Computed values

RuCo2PdSi8 (Pmmm)
functional: PET-OMat-S (machine-learned potential)
atomic volume: 14.2 Å^3/atom